{"compound": "magnesium sesquicarbide", "space_group": "Pnnm", "system": "under 6 GPa", "method": "HSE06+BSE", "median photon energy hν for optical transitions [eV]": 6.395}